Computed values

compound  space group  theory  ΔH_mix relative to SrLa2SnO6 (R3) and SrSc2SnO6 (R3) [meV/atom]
Sr2La3ScSn2O12  R3  HSE06  -23.16